Calculated properties

We ran r2SCAN+rVV10 shifted to the HSE06 gap on VHTeSe [R3m] and found that its ordinary-ray index of refraction at a wavelength of 589 nm is 5.72 and its refractive index for 589 nm light polarised parallel to the c-axis is 3.91.
We ran r2SCAN+U shifted to the HSE06 gap on CoSb(PO<sub>4</sub>)<sub>2</sub> [P-1] and found that its n(589 nm) at 38° from the a axis is 1.79, its principal index of refraction at λ = 589 nm with vibration direction 13° from c is 1.84 and its refractive index for 589 nm light polarised at an angle of 43° to the b-axis is 1.84.
We ran r2SCAN+U shifted to the HSE06 gap on trivanadium heptaoxide [P2<sub>1</sub>] and found that its n<sub>b</sub>(589 nm) is 2.69, its n(589 nm) at 48° from the a axis is 3.02 and its principal index of refraction at λ = 589 nm with vibration direction 19° from c is 3.32.
We ran r2SCAN+rVV10 shifted to the HSE06 gap on MgIn<sub>2</sub>Po<sub>4</sub> [I-42m] and found that its ordinary-ray index of refraction at a wavelength of 589 nm is 3.92 and its refractive index for 589 nm light polarised parallel to the c-axis is 4.30.
We ran r2SCAN shifted to the HSE06 gap on K<sub>3</sub>In<sub>3</sub>RuO<sub>8</sub> [R-3m] and found that its ordinary-ray index of refraction at a wavelength of 589 nm is 1.73 and its refractive index for 589 nm light polarised parallel to the c-axis is 1.81.
We ran r2SCAN shifted to the HSE06 gap on europium chlorapatite (Eu<sub>5</sub>(PO<sub>4</sub>)<sub>3</sub>Cl) and found that its ordinary-ray index of refraction at a wavelength of 589 nm is 1.85 and its refractive index for 589 nm light polarised parallel to the c-axis is 1.86.
When Na2H2P2O7 [Fddd] is calculated with r2SCAN shifted to the HSE06 gap, the RI at 589 nm (along a) is 1.53, the n<sub>b</sub>(589 nm) is 1.54 and the refractive index for 589 nm light polarised parallel to the c-axis is 1.56. When Na2H2P2O7 (phase not stated) is measured, the refractive index is 1.51 (at 589 nm, anisotropic crystal).
When Mg2SeBr2 [P-3m1] is calculated with r2SCAN+rVV10 shifted to the HSE06 gap, the ordinary-ray index of refraction at a wavelength of 589 nm is 2.12 and the refractive index for 589 nm light polarised parallel to the c-axis is 2.07.
When C<sub>8</sub>H<sub>20</sub>BiCuI<sub>5</sub>N [P-1] is calculated with r2SCAN shifted to the HSE06 gap + spin-orbit coupling, the n(589 nm, E nearly ⊥ ac) is 2.16, the principal index of refraction at λ = 589 nm with vibration direction 21° from c is 2.27 and the n(589 nm) at 11° from the a axis is 2.43.
We ran r2SCAN shifted to the HSE06 gap on Li<sub>2</sub>(BF<sub>4</sub>)F [I4<sub>1</sub>/amd] and found that its ordinary-ray index of refraction at a wavelength of 589 nm is 1.35 and its refractive index for 589 nm light polarised parallel to the c-axis is 1.34.
We ran r2SCAN shifted to the HSE06 gap on SrLa<sub>2</sub>ThN<sub>4</sub> [Fmm2] and found that its RI at 589 nm (along a) is 3.19, its n<sub>b</sub>(589 nm) is 3.14 and its refractive index for 589 nm light polarised parallel to the c-axis is 3.07.
When K<sub>2</sub>Y<sub>4</sub>Cu<sub>4</sub>S<sub>9</sub> [C2/m] is calculated with r2SCAN shifted to the HSE06 gap, the n(589 nm) at 21° from the a axis is 2.59, the n<sub>b</sub>(589 nm) is 2.62 and the principal index of refraction at λ = 589 nm with vibration direction 41° from c is 2.76.
When KPbInF<sub>6</sub> [Imma] is calculated with r2SCAN shifted to the HSE06 gap, the RI at 589 nm (along a) is 1.58, the n<sub>b</sub>(589 nm) is 1.55 and the refractive index for 589 nm light polarised parallel to the c-axis is 1.57.
We ran r2SCAN+rVV10 shifted to the HSE06 gap on Ba<sub>2</sub>OAtF [C2/m] and found that its principal index of refraction at λ = 589 nm with vibration direction 25° from c is 1.93, its n(589 nm) at 54° from the a axis is 1.97 and its n<sub>b</sub>(589 nm) is 1.98.
When Sr<sub>3</sub>Hf<sub>2</sub>O<sub>7</sub> [Ccce] is calculated with r2SCAN shifted to the HSE06 gap, the RI at 589 nm (along a) is 1.95, the n<sub>b</sub>(589 nm) is 1.98 and the refractive index for 589 nm light polarised parallel to the c-axis is 1.95.
When ScSI [Pmmn] is calculated with r2SCAN+rVV10 shifted to the HSE06 gap, the RI at 589 nm (along a) is 2.67, the n<sub>b</sub>(589 nm) is 2.54 and the refractive index for 589 nm light polarised parallel to the c-axis is 2.47.
When NiTaO<sub>4</sub> [P2/c] is calculated with r2SCAN+U shifted to the HSE06 gap, the principal index of refraction at λ = 589 nm with vibration direction 32° from c is 2.93, the n(589 nm) at 36° from the a axis is 3.85 and the n<sub>b</sub>(589 nm) is 3.98.
We ran r2SCAN+rVV10 shifted to the HSE06 gap on Cs2KInSb2 [Ibam] and found that its RI at 589 nm (along a) is 3.08, its n<sub>b</sub>(589 nm) is 3.12 and its refractive index for 589 nm light polarised parallel to the c-axis is 3.53.
When Na2PbI4 [Cmmm] is calculated with r2SCAN+rVV10 shifted to the HSE06 gap, the RI at 589 nm (along a) is 2.24, the n<sub>b</sub>(589 nm) is 2.24 and the refractive index for 589 nm light polarised parallel to the c-axis is 2.26.
We ran r2SCAN+rVV10 shifted to the HSE06 gap on Rb<sub>2</sub>KHg<sub>2</sub>Cl<sub>7</sub> [I4/mmm] and found that its ordinary-ray index of refraction at a wavelength of 589 nm is 1.91 and its refractive index for 589 nm light polarised parallel to the c-axis is 1.90.
When Li2IrAgH6 [P-3m1] is calculated with r2SCAN shifted to the HSE06 gap, the ordinary-ray index of refraction at a wavelength of 589 nm is 1.98 and the refractive index for 589 nm light polarised parallel to the c-axis is 2.15.
When FrBiO₃ [R3̄] is calculated with r2SCAN shifted to the HSE06 gap, the ordinary-ray index of refraction at a wavelength of 589 nm is 2.13 and the refractive index for 589 nm light polarised parallel to the c-axis is 2.05.
When NaMnInF<sub>6</sub> [P4<sub>2</sub>nm] is calculated with r2SCAN+U shifted to the HSE06 gap, the ordinary-ray index of refraction at a wavelength of 589 nm is 1.46 and the refractive index for 589 nm light polarised parallel to the c-axis is 1.48.
We ran r2SCAN+rVV10 shifted to the HSE06 gap on PtGeSe<sub>4</sub> [C2/m] and found that its n(589 nm) at 12° from the a axis is 3.96, its n<sub>b</sub>(589 nm) is 4.66 and its principal index of refraction at λ = 589 nm with vibration direction 22° from c is 4.97.